crystal & system & method & remark & log10(equilibrium coverage) of the molecularly adsorbed species at 250 °C, as a fraction of sites and with reactions neglected \\
\hline
amorphous SiO2 with 4.1 OH per nm² & (benzene)(1,3-cyclohexadiene)ruthenium adsorbed, 1.45 nm² cell, gas at 10 Pa & transition-state theory on ωB97M-V//r2SCAN+rVV10 & not checked against measurements; one patch of a glass that a learned potential made; the slab has a lower form & -3.8 \\